DFT results

formula; case; theory; remark; strongest-binding-site segregation energy, relative to the most stable site in bulk Mo (negative if bound) [eV]
F at the Σ3 (111)[1-10] symmetric tilt grain boundary in bcc Mo; 1.45 solute atoms per nm²; r2SCAN; this method missed its lab check; -2.43